Simulation summary

* amorphous MoO3 with 4.1 OH per nm² (a model of molybdenum's native oxide), carrying the product of O-H* + MoO2Cl2 → O-MoO2Cl* + HCl, reaction MoO2Cl* + H2 → MoHOCl(OH)*, 1.46 nm² supercell: HSE06-D3(BJ)//r2SCAN+rVV10 (remark: not checked against measurements; one patch of a glass that a learned potential made; the precursor's own reaction is doubtful) activation barrier (from the adsorbed state) 1.53 eV, transition-state energy (relative to the separated reactants) 1.49 eV, reaction energy (from the separated reactants to the adsorbed products) 0.10 eV
* substrate-free Hf₀.₅Zr₀.₅O₂ film 3 cation layers thick, cut parallel to the (111) plane of the monoclinic P21/c crystal, layer-by-layer Hf/Zr alternation, 4 O per surface exchanged for F (2 F per O) in a 49 Å² cell: r2SCAN+rVV10 (remark: the same calculation in HSE06 missed its lab check; the k-mesh can miss a band edge) ionisation energy (from the bulk band edge, mean of both faces) 9.93 eV
* otherwise H-terminated 4H-SiC(0001) with bilayer steps, reaction SiCl3CH3(g) → SiCl2CH3* + Cl* (dissociative adsorption) at two neighbouring atoms of a step's edge (bare C and bare C), 2.62 nm² surface cell: rev-vdW-DF2//r2SCAN+rVV10 (remark: r2SCAN+rVV10 missed its lab check on barriers; a spin crossing wasn't calculated; its electronic state is in doubt; the saddle may be that of another motion) activation barrier (from the adsorbed state) 1.09 eV, overall barrier (largest rise from any state to a later one) 1.09 eV
* formation of [Ru(CH₄N₂O)(H₂O)₅]³⁺ from [Ru(H₂O)₆]³⁺ and CH₄N₂O in water with loss of H₂O, ligand, in any protonation state: urea: LC-ωPBE-D3(BJ)/SMD//B3LYP-D4 with no outer waters (remark: the same calculation in ωB97M-V/SMD missed its lab check; the method's mean absolute error on like measurements is 8.8 log units) log10 of the binding constant at 25 °C 3.7